Crystal	Theory	Remark	Total-energy difference E − E_I41/amd [meV/atom]
β-copper(I) chloride	DFT (LDA)	doubtful: it includes the strain energy of another functional's geometry	-60.13